DFT results

When Ba2Sr2Hf3ZrO12 (P-1) is calculated with DFT-HSE06 (remark: doubtful: it includes the strain energy of another functional's geometry), the ΔH_mix relative to BaSrHf2O6 (Cmcm) and BaSrZr2O6 (Cmcm) is 0.256 meV per atom.